Calculated properties

stannite Cu2SiTe4Zn in I-42m, biaxially strained by +2.4% in the (001) plane, cell otherwise fixed by HSE => mean NN distance 2.603 Å, min. Zn–1NN distance 2.743 Å, distance from zinc to the furthest atom in its first coordination sphere 2.743 Å
O6Pb2SnZr in P4/mmm by HSE => V/N 13.9 Å^3/atom
N-Nb2O5 in C2/m, +1% biaxial strain parallel to (001) by r²SCAN => strain energy Es 3.578 meV/atom, mean in-plane stress σ∥ (positive = tensile) 3.972 GPa
O8Si3Te in C2, at the lattice parameters of TeSe3O8 by GGA-PBEsol (remark: doubtful) => orientationally averaged effective hole mass (harmonic average) 1.729 mₑ